Simulation summary

Y2Zn2Cd in P4/mbm, on the lattice of Y2Zn2In
functional: vdW-DF-cx
remark: doubtful
average DOS within approximately ±0.2 eV of the Fermi level: 1.074 states/eV per atom

SnC2O4 in #15, -1.5% biaxial strain parallel to (001), zero out-of-plane strain
functional: r²SCAN+rVV10
average nearest-neighbor distance: 1.399 Å
shortest center-to-vertex distance in the Sn coordination polyhedron: 2.250 Å
longest center-to-vertex distance in the Sn coordination polyhedron: 2.373 Å

D03 Mn3Si, (001)-plane biaxial strain: +1%
functional: r²SCAN+SOC
magnetic moment per atom: 0.75 μB per atom

Ti2TaMn3 in #123
functional: r2SCAN
remark: doubtful: the cells may be in different spin or electronic states, so their differences needn't come from the stated change
average DOS within approximately ±0.2 eV of the Fermi level: 0.838 states/eV per atom

AgCu2 in #63
functional: HSE06
calculated bandgap: 0.00 eV

LiLuNiSn in #216
functional: LAK
mean atomic volume: 17.3 Å3/atom

LaAsSb in #129
functional: r2SCAN
remark: doubtful
average DOS within approximately ±0.2 eV of the Fermi level: 0.827 states/eV per atom

Cr6FeNi5 in #71
functional: r2SCAN
average DOS within approximately ±0.4 eV of the Fermi level: 0.941 states/eV per atom
electron spin polarization in an energy window around E_F: 55.88 %
maximum local spin moment: 2.841 μB